Computed values

We ran r²SCAN on the (10-10) face of lutetium rhenium silicide (Lu2ReSi3) (No. 194) and found that its workfunction is 3.12 eV. We ran an optimally tuned hybrid (PBE-based) on mercury aluminum sulfide (HgAl2S4) (No. 7) and found that its tuned short-range Hartree–Fock exchange fraction is 32.5 % and its position variance ⟨r²⟩ − ⟨r⟩² of the tuning Wannier function is 1.96 Å². We ran r2SCAN+U on copper molybdenum oxide (CuMo2O6) (No. 38) and found that its E_f is -1.64 eV per atom. We ran r²SCAN on lutetium yttrium chloride (LuYCl6) (No. 43) and found that its calculated energy gap is 5.32 eV. We ran r2SCAN+rVV10 on ordered MgHf0.5Ti0.5N2 (No. 15) and found that its density is 6.57 g/cm^3, its decomposition energy ΔE_d (compound minus competing phases) is 26 meV atom⁻¹ and its cohesion energy is 5.96 eV per atom. We ran r2SCAN+rVV10 on barium tin telluride (BaSnTe2) (No. 166) and found that its bulk modulus B is 38 GPa. We ran r²SCAN on La2BeGeO6 (Fm-3m) and found that its density is 7.09 g/cm^3, its decomposition energy ΔE_d (compound minus competing phases) is 153 meV atom⁻¹ and its cohesion energy is 6.21 eV per atom. We ran r²SCAN on a neutral Al vacancy in LaAl3SiC4 (I4/m) and found that its ΔM_tot per vacancy is 0.26 μB.